Calculated properties

When O on the Sb site (O_Sb) in cubic ordered Ga₀.₈₇₅Al₀.₁₂₅Sb (space group F-43m, #216) (site 16e at 0.37 0.37 0.37, in the growth that favours it most) is calculated with r2SCAN+rVV10 with HSE06 band edges (remark: further charges may be stable), the midgap formation energy is 3.94 eV.
When the complex formed by Si on the B site and C on the B site (Si_B–C_B) in c-BN is calculated with HSE06, the binding energy Eb for Fermi energy at the valence band edge (positive = bound) is -0.82 eV, the binding energy Eb for Fermi energy at mid-gap (positive = bound) is -0.82 eV, the binding energy Eb for Fermi energy at the conduction band edge (positive = bound) is 1.82 eV and the binding energy Eb for neutral defects (positive = bound) is 2.68 eV.
We ran r2SCAN+rVV10 on monoclinic Ta₂VTe₆ (space group C2/m, #12) and found that its stacking period per layer in the parent crystal is 6.75 Å and its min. interlayer contact length is 3.82 Å.
When N on the S site (N_S) in rhombohedral SnS₂ (space group R-3m, #166) (site 6c at 0 0 0.14) is calculated with r2SCAN+rVV10 with HSE06 band edges, the free-to-bound emission linewidth at 300 K (hole capture in charge state -1) is 0.42 eV.
We ran r2SCAN on a neutral Ir vacancy in Mg2TiIr5B2 (space group P4/mbm) (site 8j at 0.07 0.22 0.5, Ir-rich) and found that its E_form is 2.5 eV.
When LaNiO3 (space group R-3c) is calculated with r2SCAN, the Ni–O nearest-neighbor distance is 1.94 Å and the La–O nearest-neighbor distance is 2.44 Å.
When rhombohedral SrMn(SeO₄)₂(10-14) surface (space group R-3, #148) (terminated by O over O and O) is calculated with r2SCAN+U, the energy of occupied surface states above the valence band maximum is 0.22 eV and the tensile surface stress τ averaged over in-plane directions is 0.0 N/m.
When the Se vacancy (V_Se) in rhombohedral ordered SrSe₀.₇₅S₀.₂₅ (space group R-3m, #166) (site 6c at 0 0 0.25) is calculated with r2SCAN+rVV10 with HSE06 band edges (remark: further charges may be stable), the (+2/+1) charge transition level above the VBM is 1.36 eV, the (+2/+1) charge transition level below the CBM is 1.73 eV, the (+1/0) charge transition level above the VBM is 2.58 eV and the (+1/0) charge transition level below the CBM is 0.51 eV.
When monoclinic BaV₂O₆(010) surface (space group C2/m, #12) (terminated by BaV₂O₆ over BaV₂O₆) is calculated with r2SCAN, the energy of occupied surface states above the valence band maximum is 0.34 eV and the tensile surface stress τ averaged over in-plane directions is 0.6 N/m.
When tetragonal ErFe₂Si₂(101) surface (space group I4/mmm, #139) (terminated by a half-occupied layer of Er over Fe) is calculated with r2SCAN, the tensile surface stress τ averaged over in-plane directions is -0.1 N/m.
We ran r2SCAN+rVV10 on the (010) surface of Ba2LaInTe5 (space group Cmc21) (ending in LaTe over Te) and found that its surface energy per unit area is 0.5 J/m².
When monoclinic ScVTe₂O₈ (space group P2₁/c, #14) is calculated with HSE06, the computed band gap energy Eg of the free-standing monolayer is 4.62 eV.